r2SCAN+rVV10 with HSE06 band edges gives P4/mbm Nb₃B₂(100)/F4̄3m ZnTe(110) (remark: this method failed a lab check: a barrier's change between two metals on one substrate) an Ec − EF at the interface of 0.79 eV and an EF − Ev at the interface of 1.25 eV.

r2SCAN+rVV10 gives an I4̄2d CaGeN₂(110)/Fd3̄m C(110) junction a minimum distance across the interface d_min of 1.47 Å.